DFT results

Task: estimate the mBEEF result for TlVS2O8 (C2/m).
Answer: largest single-site spin moment (m_max) 1.930 μB

Q: What does LDA+U give for BaMnZnF6 (P312)?
A: The largest single-site spin moment (m_max) is 4.664 μB.